Within r²SCAN+rVV10, monoclinic Al31Bi16Sb16Ti [C2, no. 5] is found to have a density of 5.25 g/cm³, an energy above competing phases of 57 meV/atom and a cohesive energy of 3.32 eV/atom.
orthorhombic Ge7Sc3 [Cmmm, no. 65] was studied in r²SCAN, harmonic, where its lowest optical phonon at Γ (negative if imaginary) by r2SCAN equals 48 cm⁻¹, its highest phonon at Γ without the LO shift by r2SCAN equals 272 cm⁻¹, its lowest phonon among the waves that double the cell (negative if imaginary) by r2SCAN equals 26 cm⁻¹, its most imaginary phonon (negative, or 0 if there is none) by r2SCAN equals 0 cm⁻¹, its top of the phonon spectrum by r2SCAN equals 284 cm⁻¹ and its mean phonon frequency by r2SCAN equals 156 cm⁻¹.